Compound & Case & Method & Remark & Result \\
\hline
HfO$_2$/SiO$_2$ bilayer on (110) silicon & O vacancy (charge 0; 2.5 Å into the amorphous SiO2 from the Si/SiO2 interface at the channel's upper face; nearest its centre are Si at 1.3 Å, Si at 1.3 Å and O at 2.0 Å) in a stack & PBEsol on HSE06 geometries & atoms' shifts narrowly missed their lab check; one small model of the interface & initial-state Hf 4f XPS shift produced by the defect at a single atomic site 3.7 Å from its center 0.10 eV; initial-state Si 2p BE shift due to the defect for the atom with the lower of 2 distinct values 3.8 Å from its center -0.07 eV; initial-state Si 2p core-level shift (CLS) in binding energy due to the defect for a single atom at 3.8 Å from its centre (higher in value of 2 inequivalent sites there) 0.01 eV; initial-state O 1s XPS shift produced by the defect at a single atomic site 3.8 Å from its center -0.02 eV \\
HfO$_2$ (amorphous) on MoS$_2$ (monolayer) & O vacancy (charge +2; 2.1 Å into the amorphous HfO2 from the interface; nearest its centre are O at 1.7 Å, Hf at 2.3 Å and O at 2.3 Å) in a stack & PBEsol on HSE06+D3(BJ) geometries & atoms' shifts narrowly missed their lab check; one small model of the interface & initial-state Hf 4f XPS shift produced by the defect at a single atomic site 3.9 Å from its center 0.42 eV; initial-state O 1s XPS shift produced by the defect at a single atomic site 4.0 Å from its center 0.42 eV; initial-state Hf 4f XPS shift produced by the defect at a single atomic site 4.1 Å from its center 0.52 eV; initial-state O 1s XPS shift produced by the defect at a single atomic site 4.2 Å from its center 0.80 eV \\
HfO$_2$ (amorphous) on WSe$_2$ (monolayer) & O dangling bond (backed by two Hf) (charge -1; 1.6 Å into the amorphous HfO2 from the interface; nearest its centre are O at 0.0 Å, Hf at 2.0 Å and Hf at 2.0 Å) in a stack & PBEsol on HSE06+D3(BJ) geometries & atoms' shifts narrowly missed their lab check; one small model of the interface & initial-state Hf 4f XPS shift produced by the defect at a single atomic site 4.0 Å from its center -0.21 eV \\
monoclinic HfO2(001) on amorphous SiO2 & O vacancy (charge +1; spin moment 1 μB; 1.5 Å into the monoclinic HfO2 from the interface; nearest its centre are Hf at 2.2 Å, Hf at 2.2 Å and O at 2.4 Å) in a stack & PBEsol on HSE06 geometries & atoms' shifts narrowly missed their lab check; one small model of the interface & initial-state Hf 4f XPS shift produced by the defect at a single atomic site 3.9 Å from its center 0.23 eV \\